Calculated properties

We ran GGA-PBEsol on monoclinic As1 Be1 P1 Sn1 (Cc, #9) and found that its formation energy is -0.2 eV/atom.
When monoclinic Ag1 Cu2 Ir2 (C2/m, #12) is calculated with HSE06 hybrid DFT, the formation energy is 0.1 eV/atom.
We ran HSE06 hybrid DFT on orthorhombic C6 Ta5 W1 (C222, #21) and found that its formation energy is 0.0 eV/atom.
We ran SevenNet-l3i5 (machine-learned potential) on rhombohedral Al1 In2 La1 O6 (R$\bar{3}$, #148) and found that its formation energy is -2.3 eV/atom.